According to r2SCAN, α-CdCrO$_{4}$ has a bulk modulus B of 59 GPa.

According to r2SCAN+rVV10, C12H12AgN3O3S in P-1 has a bulk modulus B of 14 GPa.

At the r2SCAN level, Ca$_{2}$BiO$_{2}$(AsO$_{4}$) in Cmc2$_{1}$ shows a bulk modulus B of 71 GPa.

According to r2SCAN, BaNiAl4 in Pmma has a bulk modulus B of 56 GPa.